Computed values

Within rev-vdW-DF2, Ti(N(CH3)2)Cp(NH) adsorbed on N/Ti-terminated TiN(100) is found to have a d_min(Ti–N), adsorbate Ti to surface N of 2.03 Å, a shortest bond from adsorbate Ti to surface Ti of 2.83 Å, a d_min(N–Ti), adsorbate N to surface Ti of 2.01 Å, a longest Ti–N bond in the adsorbed species of 2.11 Å, a longest C–N bond in the adsorbed species of 1.47 Å and a longest Ti–C bond in the adsorbed species of 2.43 Å.